First-principles data

GeO (Cmcm), no spin; r2SCAN+rVV10; energy of formation: -1.05 eV per atom [lab value: GeO (phase not stated): formation enthalpy -248.9 kJ/mol (anhydrous black form)]
NiInO3 (Ibca); r2SCAN+U; energy of formation: -1.36 eV per atom
LiLa<sub>2</sub>MnO<sub>6</sub> (R-3); r2SCAN+U; energy of formation: -2.85 eV per atom
LaAu<sub>2</sub>InO<sub>4</sub> (Cmcm); r2SCAN; energy of formation: -1.71 eV per atom
MoBe<sub>3</sub> (Pm-3m); r2SCAN; energy of formation: -0.23 eV per atom
Zr<sub>2</sub>AuIn<sub>2</sub> (Pmm2); r2SCAN; energy of formation: -0.50 eV per atom
HfTa2C2 (R-3m), no spin; r2SCAN; energy of formation: -0.86 eV per atom
SrIn<sub>2</sub> (P6<sub>3</sub>/mmc); r2SCAN; energy of formation: -0.62 eV per atom
CrS (Cmcm); r2SCAN; energy of formation: -0.82 eV per atom [lab value: CrS (phase not stated): formation enthalpy -155.64 kJ/mol (298 K)]
ZrSn<sub>2</sub>O<sub>4</sub> (I4/mmm); r2SCAN; energy of formation: -2.33 eV per atom
Ni<sub>2</sub>In<sub>2</sub>O<sub>5</sub> (C2/c); r2SCAN+U; energy of formation: -1.55 eV per atom
Ba<sub>2</sub>NiGe<sub>2</sub>P<sub>5</sub> (P-1); r2SCAN; energy of formation: -0.65 eV per atom
Cu<sub>6</sub>Sn<sub>5</sub>O<sub>16</sub> (P-1); r2SCAN+rVV10; energy of formation: -1.37 eV per atom
Nb<sub>3</sub>O<sub>2</sub>Br<sub>2</sub>F<sub>9</sub> (P-1); rev-vdW-DF2; energy of formation: -2.77 eV per atom
In<sub>3</sub>AsS<sub>6</sub> (P4<sub>1</sub>2<sub>1</sub>2); r2SCAN+rVV10; energy of formation: -0.60 eV per atom
CuFeSc<sub>2</sub>O<sub>6</sub> (Pbam); r2SCAN+U; energy of formation: -2.51 eV per atom